r²SCAN on HSE06 geometries run on alpha-Al2O3, Nb_Al center, charge 0, spin 1, about C3 symmetry, nucleus: Al with 6 O at 1.84 to 2.00 Å, 3.49 Å from the atom with the most spin, mean of 3 alike (remark: the isotropic part lacks core polarization) finished: isotropic component of the aluminum-27 hyperfine interaction = 8.18 MHz, ²⁷Al dipolar hyperfine coupling b (A_∥ = a_iso + 2b) = 0.76 MHz
DFT-HSE06 run on wurtzite AlN, Sb_N center, charge -1, spin 1/2, about Cs symmetry, nucleus: Al with 4 N at 1.90 to 1.94 Å, 3.24 Å from the atom with the most spin (remark: the isotropic part lacks core polarization) finished: isotropic component of the aluminum-27 hyperfine interaction = 40.1 MHz, ²⁷Al dipolar hyperfine coupling b (A_∥ = a_iso + 2b) = 1.15 MHz